Within PBEsol+DMFT, the (101) surface of Ni5Cu (P4/mmm) (4.8 Å film) is found to have a maximum PM-phase persistent d-shell moment of 0.727 μ_B, a highest instantaneous on-site magnetic moment of the d electrons of 1.037 μ_B and an effective mass enhancement of 4.215.
Within PBEsol+DMFT, Se substituting for I in ZrVI6 (P-31m) (1 in 18) (remark: not the ground state) is found to have a maximum PM-phase persistent d-shell moment of 3.035 μ_B and a highest instantaneous on-site magnetic moment of the d electrons of 3.186 μ_B.
Within PBEsol+DMFT, a Si_V center in alpha-copper(II) orthovanadate (P-1, triclinic) (1 out of 4) is found to have a maximum PM-phase persistent d-shell moment of 0.865 μ_B and a highest instantaneous on-site magnetic moment of the d electrons of 0.968 μ_B.
Within PBEsol+DMFT, Fe₅Pt₄Ni₇ (Pmmm, orthorhombic) is found to have a maximum PM-phase persistent d-shell moment of 2.669 μ_B and a highest instantaneous on-site magnetic moment of the d electrons of 2.858 μ_B.